[r2SCAN+rVV10 shifted to the HSE06 gap] PbInBr3 (P21/m, monoclinic): refractive index at 589 nm (at 31° from c) = 2.39, refractive index at 589 nm (at 37° from a) = 2.46, refractive index at 589 nm (along b) = 2.50
[r2SCAN+rVV10 shifted to the HSE06 gap] (HCl)2(SeCl4) (C2/c, monoclinic): refractive index at 589 nm (along b) = 2.06, refractive index at 589 nm (at 12° from a) = 2.06, refractive index at 589 nm (at 25° from c) = 2.28
[r2SCAN+rVV10 shifted to the HSE06 gap] ordered Cs0.5Li0.5PbCl3 (P1, triclinic): refractive index at 589 nm (at 26° from b) = 1.93, refractive index at 589 nm (at 33° from a) = 1.97, refractive index at 589 nm (at 38° from c) = 2.03
[r2SCAN+rVV10 shifted to the HSE06 gap] C8H10KNO6S (P-1, triclinic): refractive index at 589 nm (at 22° from b) = 1.52, refractive index at 589 nm (at 32° from a) = 1.75, refractive index at 589 nm (at 29° from c) = 1.88